HfO$_2$:Y (Pca2₁, 6.25% cation-site substitution, 1.56% of O sites vacant for charge balance), (001) epitaxial film, biaxial strain of +1%, alloy modelled by one Hf$_{30}$Y$_2$O$_{63}$ SQS, spatially uniform switching by oxygen transit through the metal planes, via Pbcm | DFT (r2SCAN) (remark: not checked against measurements) | polarization switching barrier 181.4 meV per formula unit | energy difference between the reversed and initial states at fixed dopant positions 3.6 meV per formula unit | spontaneous polarization P$_s$ (half the switched charge along c) 69.7 μC/cm²
wz-GaN:Sr,Hf with 4.17% Sr and 4.17% Hf as percentages of all cation sites, unstressed, one Ga$_{44}$Sr$_2$Hf$_2$N$_{48}$ SQS, +P to −P along the lowest unconstrained path located, 48 f.u. switched | DFT (r2SCAN) (remark: not checked against measurements) | polarization switching barrier 97.7 meV per formula unit
wz-Al$_{0.75}$Sc$_{0.25}$N:Mg,Zr with 8.33% Mg and 8.33% Zr as percentages of all cation sites, unstressed, one Al$_{28}$Sc$_{12}$Zr$_4$Mg$_4$N$_{48}$ SQS, +P to −P along the lowest unconstrained path located, 48 f.u. switched | DFT (PBEsol) (remark: not checked against measurements) | polarization switching barrier 18.8 meV per formula unit
HfO$_2$:(Al,Nb) in the polar Pca2₁ phase, on 6.25% and 6.25% of cation sites respectively, biaxially strained (0%) (001) film, single Hf$_{28}$Al$_2$Nb$_2$O$_{64}$ SQS, coherent polarization reversal by exchange of the polar and nonpolar spacer layers | DFT (PBEsol) (remark: not checked against measurements) | polarization switching barrier 40.3 meV per formula unit | energy difference between the reversed and initial states at fixed dopant positions 8.8 meV per formula unit | spontaneous polarization P$_s$ (half the switched charge along c) 49.7 μC/cm²
polar orthorhombic (Pca21) HfO2 with S on 1.56% of the anion sites, stress-free, Hf32O63S cell, lowest unconstrained path found for polarization reversal in 32 formula units | HSE06 on r²SCAN+rVV10 geometries (remark: not checked against measurements) | polarization switching barrier 52.1 meV per formula unit
polar orthorhombic (Pca21) ZrO2 with Gd on 12.5% of the cation sites and F on 6.25% of the anion sites, stress-free, one quasi-random Zr28Gd4O60F4 cell, uniform polarization reversal through the tetragonal structure | DFT-LDA (remark: not checked against measurements; the tetragonal structure is distorted) | polarization switching barrier 58.2 meV per formula unit | energy difference between the reversed and initial states at fixed dopant positions 20.6 meV per formula unit | spontaneous polarization P$_s$ (half the switched charge along c) 48.8 μC/cm²
polar orthorhombic (Pca21) ZrO2 with Zn on 3.12% of the cation sites and compensating vacancies on 1.56% of the O sites, (001) film at -2% biaxial strain, one quasi-random Zr31ZnO63 cell, uniform polarization reversal through the tetragonal structure | r²SCAN+rVV10 (remark: not checked against measurements) | polarization switching barrier 33.5 meV per formula unit | energy difference between the reversed and initial states at fixed dopant positions 10.4 meV per formula unit | spontaneous polarization P$_s$ (half the switched charge along c) 55.8 μC/cm²
HfO$_2$:Lu (Pca2₁, 6.25% cation-site substitution, 1.56% of O sites vacant for charge balance), ε = -2% (biaxial), (001) film, Hf$_{30}$Lu$_2$O$_{63}$ SQS supercell, uniform P reversal along the tetragonal-mediated path | DFT (r2SCAN) (remark: not checked against measurements) | polarization switching barrier 65.0 meV per formula unit | energy difference between the reversed and initial states at fixed dopant positions 13.4 meV per formula unit | spontaneous polarization P$_s$ (half the switched charge along c) 53.9 μC/cm²
wz-AlN:Mg,Zr with 8.33% Mg and 8.33% Zr as percentages of all cation sites, (0001) film under 0% biaxial strain, one quasirandom Al$_{40}$Mg$_4$Zr$_4$N$_{48}$ supercell, lowest of the unconstrained polarization-reversal paths found, 48 f.u. reversed | HSE06 on r²SCAN+rVV10 geometries (remark: not checked against measurements) | polarization switching barrier 80.0 meV per formula unit
Hf$_{0.75}$Zr$_{0.25}$O$_2$:Ca (Pca2₁, 3.12% cation-site substitution, 1.56% of O sites vacant for charge balance), 0 GPa, one Hf$_{23}$Zr$_8$CaO$_{63}$ quasirandom supercell, spatially uniform +P to −P switching, cross-plane oxygen motion through Pbcm | DFT-LDA (remark: not checked against measurements) | polarization switching barrier 155.7 meV per formula unit | energy difference between the reversed and initial states at fixed dopant positions -1.7 meV per formula unit | spontaneous polarization P$_s$ (half the switched charge along c) 65.9 μC/cm²
ZrO$_2$:(Ba,W) in the polar Pca2₁ phase, on 3.12% and 3.12% of cation sites respectively, 0 GPa, one Zr$_{30}$BaWO$_{64}$ quasirandom supercell, spatially uniform +P to −P switching, cross-plane oxygen motion through Pbcm | DFT-LDA (remark: not checked against measurements) | polarization switching barrier 118.7 meV per formula unit | energy difference between the reversed and initial states at fixed dopant positions -0.6 meV per formula unit | spontaneous polarization P$_s$ (half the switched charge along c) 66.0 μC/cm²
o-ZrO$_2$ (Pca2₁, polar) with 3.12% of O sites vacant and uncompensated, (111) film at -2% biaxial strain, Zr32O62 cell, lowest unconstrained path found for polarization reversal in 32 formula units | DFT (PBEsol) (remark: not checked against measurements; the path passes a structure below both polar states; a path that begins at a vacancy wasn't tried) | polarization switching barrier 19.3 meV per formula unit
Hf$_{0.5}$Zr$_{0.5}$O$_2$:Ba (Pca2₁, 6.25% cation-site substitution, 3.12% of O sites vacant for charge balance), (001) film under 0% biaxial strain, one quasirandom Hf$_{15}$Zr$_{15}$Ba$_2$O$_{62}$ supercell, lowest of the unconstrained polarization-reversal paths found, 32 f.u. reversed | HSE06 on r²SCAN+rVV10 geometries (remark: not checked against measurements) | polarization switching barrier 33.4 meV per formula unit
cerium-doped ZrO$_2$ in the polar Pca2_1 phase, Ce on 6.25% of cation sites, (111) film under +1% biaxial strain, one quasirandom Zr$_{30}$Ce$_2$O$_{64}$ supercell, lowest of the unconstrained polarization-reversal paths found, 32 f.u. reversed | r²SCAN+rVV10 (remark: not checked against measurements; its saddle is one of uniform reversal) | polarization switching barrier 27.3 meV per formula unit
wurtzite GaN with 33.3% Lu on the cation sublattice, (0001) film under -1% biaxial strain, one quasirandom Ga$_{32}$Lu$_{16}$N$_{48}$ supercell, lowest of the unconstrained polarization-reversal paths found, 48 f.u. reversed | r²SCAN+rVV10 (remark: not checked against measurements) | polarization switching barrier 79.4 meV per formula unit
wz-AlN:Mg,Si with 16.7% Mg and 16.7% Si as percentages of all cation sites, (0001) layer under equibiaxial strain of +1%, one Al$_{32}$Mg$_8$Si$_8$N$_{48}$ special quasi-random cell, domain-wall-free polarity inversion through the h-BN-like layered structure | DFT (PBEsol) (remark: not checked against measurements) | polarization switching barrier 327.4 meV per formula unit | energy difference between the reversed and initial states at fixed dopant positions 0.8 meV per formula unit | spontaneous polarization P$_s$ (half the switched charge along c) 128.5 μC/cm²
wurtzite AlN with Mg on 12.5% of the cation sites and Hf on 12.5% of the cation sites, with the dopants filling adjacent basal planes in turn, stress-free, Al36Mg6Hf6N48 cell, lowest unconstrained path found for polarization reversal in 48 formula units | DFT (r2SCAN) (remark: not checked against measurements) | polarization switching barrier 78.0 meV per formula unit
ZrO$_2$:Ca (Pca2₁, 6.25% cation-site substitution, 3.12% of O sites vacant for charge balance), biaxially strained (+2%) (001) film, single Zr$_{30}$Ca$_2$O$_{62}$ SQS, coherent polarization reversal by exchange of the polar and nonpolar spacer layers | DFT (r2SCAN) (remark: not checked against measurements; the polar phase is strongly distorted) | polarization switching barrier 18.2 meV per formula unit | energy difference between the reversed and initial states at fixed dopant positions 16.3 meV per formula unit | spontaneous polarization P$_s$ (half the switched charge along c) 32.9 μC/cm²
HfO$_2$:Tm (Pca2₁, 6.25% cation-site substitution, 1.56% of O sites vacant for charge balance), unstressed, one Hf$_{30}$Tm$_2$O$_{63}$ SQS, +P to −P along the lowest unconstrained path located, 32 f.u. switched | HSE06 on r²SCAN+rVV10 geometries (remark: not checked against measurements) | polarization switching barrier 62.1 meV per formula unit
Pca2₁ ZrO$_2$, (101) film, biaxial strain ε = -1%, uniform switching, tetragonal pathway | DFT (PBEsol) (remark: not checked against measurements) | polarization switching barrier 44.9 meV per formula unit | spontaneous polarization P$_s$ (half the switched charge along c) 56.9 μC/cm²
HfO$_2$:Nd (Pca2₁, 6.25% cation-site substitution, 1.56% of O sites vacant for charge balance), biaxially strained (-2%) (001) film, single Hf$_{30}$Nd$_2$O$_{63}$ SQS, coherent polarization reversal by exchange of the polar and nonpolar spacer layers | r²SCAN+rVV10 (remark: not checked against measurements) | polarization switching barrier 76.5 meV per formula unit | energy difference between the reversed and initial states at fixed dopant positions 33.4 meV per formula unit | spontaneous polarization P$_s$ (half the switched charge along c) 55.3 μC/cm²
wurtzite AlN with Be on 8.33% of the cation sites and Si on 8.33% of the cation sites, stress-free, one quasi-random Al40Be4Si4N48 cell, lowest unconstrained path found for polarization reversal in 48 formula units | HSE06 on r²SCAN+rVV10 geometries (remark: not checked against measurements) | polarization switching barrier 75.1 meV per formula unit
wurtzite Al$_{0.67}$Sc$_{0.33}$N with Ti on 8.33% of the cation sites and C on 8.33% of the anion sites, unstressed, one Al$_{28}$Sc$_{16}$Ti$_4$C$_4$N$_{44}$ SQS, +P to −P along the lowest unconstrained path located, 48 f.u. switched | HSE06 on r²SCAN+rVV10 geometries (remark: not checked against measurements) | polarization switching barrier 57.1 meV per formula unit
polar orthorhombic (Pca21) Hf0.25Zr0.75O2 with Ga on 12.5% of the cation sites and compensating vacancies on 3.12% of the O sites, stress-free, one quasi-random Zr21Hf7Ga4O62 cell, lowest unconstrained path found for polarization reversal in 32 formula units | DFT-LDA (remark: not checked against measurements; the polar phase is strongly distorted) | polarization switching barrier 61.3 meV per formula unit
HfO$_2$:Gd (Pca2₁, 6.25% cation-site substitution, 1.56% of O sites vacant for charge balance), biaxially strained (-1%) (001) film, single Hf$_{30}$Gd$_2$O$_{63}$ SQS, coherent polarization reversal by exchange of the polar and nonpolar spacer layers | r²SCAN+rVV10 (remark: not checked against measurements) | polarization switching barrier 70.5 meV per formula unit | energy difference between the reversed and initial states at fixed dopant positions 22.5 meV per formula unit | spontaneous polarization P$_s$ (half the switched charge along c) 52.5 μC/cm²
polar orthorhombic (Pca21) Hf0.5Zr0.5O2 with Er on 6.25% of the cation sites and compensating vacancies on 1.56% of the O sites, (001) film at 0% biaxial strain, one quasi-random Hf15Zr15Er2O63 cell, uniform polarization reversal with the polar and spacer layers swapping roles | r²SCAN+rVV10 (remark: not checked against measurements) | polarization switching barrier 50.4 meV per formula unit | energy difference between the reversed and initial states at fixed dopant positions 16.2 meV per formula unit | spontaneous polarization P$_s$ (half the switched charge along c) 48.9 μC/cm²
polar orthorhombic (Pca21) Hf0.5Zr0.5O2 with Be on 3.12% of the cation sites and compensating vacancies on 1.56% of the O sites, (111) film at +2% biaxial strain, one quasi-random Zr16Hf15BeO63 cell, uniform polarization reversal with the polar and spacer layers swapping roles | HSE06 on r²SCAN+rVV10 geometries (remark: not checked against measurements; may be too low, as this method's own top may lie elsewhere; another path to the same state is lower) | polarization switching barrier 38.8 meV per formula unit
Hf$_{0.5}$Zr$_{0.5}$O$_2$:Sr (Pca2₁, 6.25% cation-site substitution, 3.12% of O sites vacant for charge balance), biaxially strained (0%) (111) film, single Hf$_{15}$Zr$_{15}$Sr$_2$O$_{62}$ SQS, coherent polarization reversal by exchange of the polar and nonpolar spacer layers | DFT (r2SCAN) (remark: not checked against measurements) | polarization switching barrier 56.0 meV per formula unit | energy difference between the reversed and initial states at fixed dopant positions 51.4 meV per formula unit | spontaneous polarization P$_s$ (half the switched charge along c) 41.3 μC/cm²
polar orthorhombic (Pca21) ZrO2 with Er on 6.25% of the cation sites and compensating vacancies on 1.56% of the O sites, (111) film at -2% biaxial strain, one quasi-random Zr30Er2O63 cell, uniform polarization reversal with the polar and spacer layers swapping roles | r²SCAN+rVV10 (remark: not checked against measurements) | polarization switching barrier 32.3 meV per formula unit | energy difference between the reversed and initial states at fixed dopant positions 17.7 meV per formula unit | spontaneous polarization P$_s$ (half the switched charge along c) 52.5 μC/cm² | out-of-plane P$_s$ 31.3 μC/cm²
wurtzite ZnO with Si on 4.17% of the cation sites and compensating vacancies on 4.17% of the cation sites, stress-free, one quasi-random Zn44Si2O48 cell, uniform polarization reversal through the layered hexagonal structure | r²SCAN+rVV10 (remark: not checked against measurements) | polarization switching barrier 96.8 meV per formula unit | energy difference between the reversed and initial states at fixed dopant positions 0.0 meV per formula unit | spontaneous polarization P$_s$ (half the switched charge along c) 85.9 μC/cm²
wz-Al$_{0.75}$Sc$_{0.25}$N:Mg,Zr with 2.08% Mg and 2.08% Zr as percentages of all cation sites, zero stress, one Al$_{34}$Sc$_{12}$ZrMgN$_{48}$ SQS supercell, coherent switching path through the planar layered-hexagonal structure | DFT (PBEsol) (remark: not checked against measurements) | polarization switching barrier 76.2 meV per formula unit | energy difference between the reversed and initial states at fixed dopant positions 6.2 meV per formula unit | spontaneous polarization P$_s$ (half the switched charge along c) 113.3 μC/cm²
o-ZrO$_2$ (Pca2₁, polar) with 1.56% of O sites vacant and uncompensated, (001) film, in-plane strain +2% (biaxial), Zr$_{32}$O$_{63}$ cell, uniform P → −P via Pbcm, O ions crossing cation planes | DFT (PBEsol) (remark: not checked against measurements) | polarization switching barrier 124.4 meV per formula unit | energy difference between the reversed and initial states at fixed dopant positions 0.0 meV per formula unit | spontaneous polarization P$_s$ (half the switched charge along c) 67.8 μC/cm²